amorphous SiO2 with 4.1 OH per nm², reaction O-[C3H9Si]* + SiH2I2 → O-SiH2I* + [C3H9Si]I at a full inhibitor layer of (dimethylamino)trimethylsilane (bound by SiMe3(NMe2) + H* → SiC3H9* + C2H7N; 2.8 per nm²), 1.45 nm² cell, gas at 10 Pa | transition-state theory on ωB97M-V//r²SCAN+rVV10 (remark: not checked against measurements; one patch of a glass that a learned potential made; the slab has a lower form; with estimated vibrations) | log10 of the net rate per site in s⁻¹, ignoring competing reactions (250 °C) -18.6 | log10 of the net rate per site in s⁻¹, ignoring competing reactions (400 °C) -14.7 | log10 of the net rate per site in s⁻¹, ignoring competing reactions (550 °C) -12.2
pristine amorphous Al2O3, reaction RuCp2 → Ru(C5H5)* + C5H5* (RuCp2 = bis(cyclopentadienyl)ruthenium), simulation cell cross-section 1.11 nm² | optB88-vdW//r²SCAN+rVV10 (remark: r2SCAN+rVV10 missed its lab check on barriers; a lower path may exist; one patch of a glass that a learned potential made) | transition-state energy (relative to the separated reactants) 1.16 eV
wurtzite CoO(0001) with 5.7 bridging OH per nm² (a model of native cobalt oxide), tetrakis(dimethylamido)hafnium adsorbed on a full inhibitor layer of (dimethylamino)trimethylsilane (bound by SiMe3(NMe2) + H* → SiC3H9* + C2H7N; 2.8 per nm²), simulation cell cross-section 1.40 nm² | HSE06-D3(BJ)//r²SCAN+rVV10 (remark: not checked against measurements) | molecular adsorption energy (negative if bound) -0.64 eV
amorphous HfO2 surface with an OH density of 6.7 nm⁻², HfCl4 adsorbed on a full inhibitor layer of 1,2,4-triazole (bound by triazole + OH* → C2H2N3* + H2O; 4.2 per nm²), simulation cell cross-section 1.19 nm² | ωB97M-V//r²SCAN+rVV10 (remark: not checked against measurements; one patch of a glass that a learned potential made) | molecular adsorption energy (negative if bound) -1.52 eV
bare cubic-phase TaN(100) with a distortion, reaction MoO2Cl2 → MoO2Cl* + Cl* at a full inhibitor layer of acetic acid (bound by AcOH → C2H3O2* + ½ H2; 5.2 per nm²), simulation cell cross-section 1.54 nm² | optB88-vdW//r²SCAN+rVV10 (remark: not checked against measurements; the ideal slab's distortion is peculiar to this cell) | reaction energy (from the separated reactants to the adsorbed products) 0.94 eV
bare (110) face of molybdenum, reaction Mo(CO)6 → Mo(CO)5* + CO* at a full inhibitor layer of C6H6 (bound by C6H6 → C6H5* + ½ H2; 2.6 per nm²), in-plane cell area 1.54 nm², pressure of the gas 10 Pa | transition-state theory on rev-vdW-DF2//r²SCAN+rVV10 (remark: not checked against measurements; from a constrained structure, not a true saddle; the inhibitors move aside, over an unknown barrier; the rate leaves out the wait in a deeper state, so may be far too fast; the top is only an upper limit; the top may be a constrained point on the way into the layer; with estimated vibrations) | log10 of the rate constant of the reaction from the adsorbed state in s⁻¹ (250 °C) 2.5
bare (110) face of tungsten, (cyclopentadienyl)tris(dimethylamido)hafnium adsorbed on a full inhibitor layer of ethanethiol (bound by EtSH → C2H5S* + ½ H2; 6.1 per nm²), in-plane cell area 1.48 nm², pressure of the gas 10 Pa | transition-state theory on rev-vdW-DF2//r²SCAN+rVV10 (remark: not checked against measurements; with estimated vibrations) | log10 of the equilibrium fractional coverage by the intact molecule, ignoring reactions (250 °C) -11.6
bare (0001) face of cobalt, reaction HfCl4 → HfCl3* + Cl* at a full inhibitor layer of trimethoxy(propyl)silane (bound by Si(nPr)(OMe)3 → SiC6H15O3* + ½ H2; 1.4 per nm²), less one molecule per cell,, in-plane cell area 1.47 nm², pressure of the gas 10 Pa | transition-state theory on r²SCAN+rVV10 (remark: not checked against measurements; from a constrained structure, not a true saddle; the product can fall back, so it assumes a further step that takes 1 s; with estimated vibrations) | log10 of the net rate per site in s⁻¹, ignoring competing reactions (150 °C) 0.2 | log10 of the net rate per site in s⁻¹, ignoring competing reactions (250 °C) 0.4 | log10 of the net rate per site in s⁻¹, ignoring competing reactions (350 °C) 0.5
bare (10-10) face of ruthenium, reaction Ru(EtCp)2 → C14H17Ru* + H* (by C-H scission; Ru(EtCp)2 = bis(ethylcyclopentadienyl)ruthenium), in-plane cell area 0.92 nm², pressure of the gas 10 Pa | transition-state theory on optB88-vdW//r²SCAN+rVV10 (remark: r2SCAN+rVV10 missed its lab check on sticking probabilities; crowded by its periodic images; its electronic state is in doubt; r2SCAN+rVV10's magnetism here may be an artefact) | log10 of the reverse rate constant in s⁻¹ (250 °C) 7.0 | log10 of the reaction probability per collision (250 °C) 0.0
bare Cu(111), tricarbonyl(1,3-cyclohexadiene)ruthenium adsorbed on a full inhibitor layer of butanethiol (bound by BuSH → C4H9S* + ½ H2; 6.1 per nm²), less one molecule per cell,, 1.48 nm² cell | transition-state theory on r²SCAN+rVV10 (remark: not checked against measurements; with estimated vibrations) | log10 of the rate constant of molecular desorption in s⁻¹ (150 °C) 12.2
Mo native oxide, modeled as a-MoO3 with 4.1 OH/nm², bis(ethylcyclopentadienyl)ruthenium adsorbed on a full inhibitor layer of 3-hexyne (bound by hexyne + H* → C6H11*; 2.7 per nm²), simulation cell cross-section 1.46 nm² | transition-state theory on r²SCAN+rVV10 (remark: not checked against measurements; one patch of a glass that a learned potential made; with estimated vibrations) | Arrhenius activation energy of molecular desorption (250 °C) 0.57 eV | log10 of the prefactor of molecular desorption in s⁻¹ (250 °C) 18.2 | log10 of the rate constant of molecular desorption in s⁻¹ (150 °C) 11.4 | log10 of the rate constant of molecular desorption in s⁻¹ (250 °C) 12.8
Ru(0001) surface covered by disordered RuO2 with 3.8 OH/nm² (Ru native-oxide model), reaction [C4H9S]* + Hf(NMe2)4 → NMe2* + [C4H9S]Hf(NMe2)3 (Hf(NMe2)4 = tetrakis(dimethylamido)hafnium) at a full inhibitor layer of butanethiol (bound by BuSH + OH* → C4H9S* + H2O; 3.8 per nm²), in-plane cell area 1.57 nm², pressure of the gas 10 Pa | transition-state theory on optB88-vdW//r²SCAN+rVV10 (remark: not checked against measurements; from a constrained structure, not a true saddle; its electronic state is in doubt; one patch of a glass that a learned potential made; with estimated vibrations) | Arrhenius activation energy of the reaction from the adsorbed state (250 °C) 1.55 eV | log10 of the rate constant of the reaction from the adsorbed state in s⁻¹ (250 °C) -4.9 | log10 of the reaction probability per collision (250 °C) -14.1